Computed values

Formula, Space group, Case, Functional, Remark, Relaxation volume ΔV_rel [Å^3]
TaSi2, P6_222, "P_i migration, on the way P takes a site of Si and pushes that atom out, at the highest saddle for diffusion along [001], P next to 4 Si and 5 Ta, host Si displaced off the lattice sites", DFT-r2SCAN, "rough, from a coarse k-mesh", 15.7